First-principles data

| Compound | Space group | System | Functional | Theoretical band gap Eg [eV] | experiment |
|---|---|---|---|---|---|
| ordered In₀.₅Al₀.₅P | #115 | -0.5% isotropic strain within the (001) plane | PBEsol0 | 2.84 | In0.5Al0.5P (alloy, F-43m): smallest direct gap 2.61 eV (film, 6e+17 carriers per cm³, p-type cladding layer in laser structure, photoreflectance) |